First-principles data

Tl2SnSTe2 (P3m1, no. 156) / LDA (VWN) / density of states within about 0.2 eV of the Fermi level: 0.597 states/eV per atom
Ga4AlP4Sb (Imm2, no. 44) / DFT-LDA (remark: doubtful) / electron effective mass: 0.18 m_e